Calculated properties

Crystal; Case; Theory; Remark; Result
bare GaN(10-10) surface; "W atom (in F5W; bonded to 5 F, and to N of the surface) of the adsorbed product of the step WF6 → WF5* + F*, at a coverage of 1.01/nm²"; r²SCAN ΔSCF on r²SCAN+rVV10 geometries; "its lab check passed, but had no case like this; its calibration, in a metal, may not carry over; the product may have lower forms; less sure, as electrons probably drifted into a level that the hole pulls down; functionals disagree widely; less sure for a transition metal in a compound"; core-level W 4f7/2 binding energy (from the vacuum level of the adsorbate-free surface, calibrated to one measured line) 41.21 eV
bare W(110) slab; "surface W atom (bonded to 10 W, and to C of the adsorbate; 0.1 Å above the adsorbate-free surface's top heavy atom; one of 2 alike) beside intact adsorbed hexafluorobutadiene, at a coverage of 0.88/nm²"; RPBE ΔSCF on r²SCAN+rVV10 geometries; "its lab check passed, but had no case like this; at best metastable, as a reacted form is lower"; "core-level W 4f7/2 binding energy (from the Fermi level, calibrated to one measured line) 31.03 eV; core-level W 4f7/2 binding-energy shift (relative to the substrate's own line) -0.36 eV"